First-principles data

Crystal & Symmetry & Case & Functional & Remark & Result \\
\hline
rutile TiO$_{2}$ & P4$_{2}$/mnm & Mg–F defect pair (Mg$_{Ti}$–F$_{O}$), charge 0, spin 1/2, about C1 symmetry, nucleus: O with 1 Mg at 2.06 Å and 2 Ti at 2.06 to 2.11 Å, with the most spin & DD-PBE0 on HSE06 geometries & this charge is never the stable one & ¹⁷O hyperfine coupling (A$_{xx}$ + A$_{yy}$ + A$_{zz}$)/3 -39.0 MHz; electron–nuclear dipolar coupling constant T for ¹⁷O (A∥ = A$_{iso}$ + 2T) -122 MHz; ¹⁷O NQCC -13.5 MHz; spin density integrated over the atom's Voronoi cell 0.821 electrons \\
reaction Sc(N(CH3)2)3* → Sc(N(CH3)2)2* + N(CH3)2* on Al/Sc-terminated Al3Sc(111) precovered with 5.4 C2H5 per nm² & - & periodic surface cell of 2.03 square nanometres & RPBE//rev-vdW-DF2 & the layer rearranges into a higher form than its reference, and a lower one may exist; the reactant is unbound in this method, so this means little & activation energy from the adsorbed reactant 2.82 eV \\